[DFT-HSE06] Sb_2O≡Ga• centre near the interface of Al2O3 on Ga-terminated GaSb(001), 0.2 Å into the GaSb from interface 1, the upper cation-terminated (001) face of GaSb against Al2O3, total charge +1, reaction: Ga-H + H on an anion → bare Ga + H2 (remark: one path at one site in one model; the reactants have a lower arrangement; not checked against measurements): relative IS energy (reference: neutral dangling bond alone + H2 gas + hole at E_v of GaSb) = -0.20 eV